Simulation summary

r²SCAN gives Cu₂NiY₆ (space group Immm) an electronic density of states at the Fermi level N(EF) of 0.87 per eV per atom.
r²SCAN gives SnAgScCa (space group F4̄3m) a volume per atom of 23.5 Å^3/atom.